Simulation summary

At the r2SCAN meta-GGA level, Al₂GaAs₃ (I-4m2, no. 119) (on the lattice of GaAl2P3) shows an average nearest-neighbor distance of 2.366 Å and an As-site bond length averaged over the 4 nearest neighbours of 2.367 Å.